Computed values

We ran DFT-PBEsol on fergusonite yttrium orthoniobate and found that its mean distance from Y to its 8 nearest neighbours is 2.342 Å.